{"compound": "dissociation of aqueous C₂H₄N₃⁺ into H⁺ and C₂H₃N₃", "system": "ligand, in any protonation state: 1,2,3-triazole", "method": "ωB97M-V/C-PCM//B3LYP-D4 with no outer waters and a literature proton hydration energy", "remark": "the same calculation in ωB97M-V/SMD missed its lab check", "pKa at 25 °C": -3.8}
{"compound": "alpha-germanium", "system": "substitutional Pt impurity (Pt_{Ge}), neutral charge state", "method": "r2SCAN + T-matrix and Boltzmann transport", "remark": "this method missed its lab check; rough, as its electronic state depends on the k-points", "threshold defect concentration (lowering the lattice thermal conductivity at 300 K by 10%) [cm⁻³]": 6.7e+17, "threshold defect concentration (lowering the lattice thermal conductivity at 300 K by 50%) [cm⁻³]": 2.4e+19}
{"compound": "non-crystalline InGaZnO₄", "system": "Zn atom (bonded to 4 O; to 5 O without the defect; 2.59 Å from the defect) at an O vacancy holding one H (charge +1; as H on metal; the missing O was bonded to 1 In and 3 Zn; nearest metals Zn at 1.8 Å, Zn at 2.0 Å, In at 2.2 Å, Zn at 2.6 Å and Ga at 3.3 Å)", "method": "r²SCAN", "remark": "not checked against measurements; a learned potential made the glass; without the cell's charged background, about 0.2 eV higher per unit of positive charge; with the core hole its sign may differ", "initial-state Zn 1s binding-energy shift (relative to its element's mean in the defect-free film) [eV]": 0.40, "initial-state Zn 1s binding-energy shift (relative to the same atom without the defect) [eV]": 0.42}
{"compound": "amorphous In-Ga-O with In:Ga = 2:1", "system": "O atom (bonded to 1 In and 2 Ga; 3.87 Å from the defect) at interstitial H (charge -1; as a hydroxyl; nearest metals In at 2.5 Å, Ga at 2.5 Å, In at 2.6 Å, In at 2.6 Å and In at 2.9 Å)", "method": "LAK on r2SCAN geometries", "remark": "such values missed their lab check; a learned potential made the glass; it may ionize in a larger cell; metals trap two of the electrons, and in HSE06 such forms are almost never as stable as charge +1; includes a lasting rearrangement of the glass", "quadrupole coupling C_Q of ¹⁷O [MHz]": 3.95}
{"compound": "S impurity at the (10-11) symmetric tilt boundary with [1-210] tilt axis in hexagonal close-packed Ru", "system": "one segregated atom for every 0.66 nm² of boundary", "method": "GGA-PBEsol", "remark": "only its sign in r2SCAN was checked against measurements", "Rice-Wang change in the work of separation per solute atom (negative if embrittling) (solute at its most stable site on either fracture surface) [eV]": -3.96}
{"compound": "amorphous SiO₂ with a surface OH density of 4.1 nm⁻²", "system": "band of the Si-O stretch of OH bonded to Si (mixed with the motion of the slab's own bonds; Si-O stretch of O bonded to Hf and Si; one mode per cell) at the reacting site before the step O-H* + (O)2HfCl2* → (O)3HfCl* + HCl (earlier: HfCl4 binds at O-H and loses Cl as HCl, then the grafted group loses Cl as HCl to another O-H), lateral cell size 1.5 nm²", "method": "GGA-PBEsol", "remark": "not checked against measurements; one small patch, and a learned potential made the glass", "infrared intensity (per cell, field normal to the surface) [km/mol]": 2.0}
{"compound": "oxygen vacancy in amorphous Ga–Zn–O (Ga:Zn = 1:5)", "system": "sample #7, 150 atoms", "method": "HSE", "remark": "a learned potential made the glass; not checked against measurements; the RPA puts such levels lower in energy; corrected for the glass's own relaxation", "transition level below conduction band (+2/0, between each charge's most stable site) [eV]": -0.11}
{"compound": "the gas-phase silylation Si(CH3)3(N(CH3)2) + SiH4 → CH3Si(CH3)2SiH3 + HN(CH3)2", "method": "ωB97X-D3(BJ)", "Si-Si distance (new bond in the first product) [Å]": 2.33, "Si-Si Mayer bond order (new bond in the first product)": 0.93, "Hirshfeld charge on the Si at the reaction site in the first product [e]": 0.29, "H-N distance (new bond in the second product) [Å]": 1.01, "H-N Mayer bond order (new bond in the second product)": 0.98}
{"compound": "As in place of one Al atom 4.9 Å below the Al/Sc-terminated Al3Sc(111) surface", "method": "BEEF-vdW on rescaled rev-vdW-DF2 geometries", "remark": "the same calculation in rev-vdW-DF2 missed its lab check on pure metals", "substitution energy (As taken from gaseous AsH3 minus 3/2 H2, Al returned to solid Al) [eV]": -0.62}
{"compound": "reaction GeOF(g) + e⁻ → GeF⁻(g) + O(g)", "method": "CCSD(T)//ωB97X-D3(BJ)", "remark": "not checked against measurements", "thermochemical threshold energy at 0 K [eV]": 3.06}
{"compound": "gallium-doped zinc blende AlN, 50 at.% on the cation sublattice", "system": "fully relaxed, single Al₂₄Ga₂₄N₄₈ SQS", "method": "r2SCAN+rVV10", "mean Bader charge of Al [e]": 2.49, "mean Bader charge of Ga [e]": 1.64, "mean Bader charge of N [e]": -2.07}
{"compound": "the gas-phase dissociation SbH(NHMe)2 → Sb(NHMe)2 + H", "method": "B2GP-PLYP-D3(BJ)//ωB97X-D3(BJ)", "remark": "not checked against measurements", "bond dissociation energy at 0 K [eV]": 2.66}